1. Cs8K8Pb15RuCl48 (P-1): r²SCAN+rVV10 density 4.07 g/cm^3, signed distance to the hull of all other phases (positive above) 45 meV/atom, cohesive energy 3.38 eV/atom
2. WZ GaAs: r²SCAN+rVV10 density 5.33 g/cm^3, signed distance to the hull of all other phases (positive above) 12 meV/atom, cohesive energy 3.47 eV/atom; vs expt.: GaAs (F-43m): density 5.31 g/cm³ (crystalline), cohesive energy 155.5 kcal/mol (atomization energy per formula unit)
3. chalcopyrite BeGeAs2: r2SCAN meta-GGA density 4.86 g/cm^3, signed distance to the hull of all other phases (positive above) -66 meV/atom, cohesive energy 3.60 eV/atom
4. Sc17Cu18LaO36 (P-3m1): r²SCANh density 4.67 g/cm^3, signed distance to the hull of all other phases (positive above) 20 meV/atom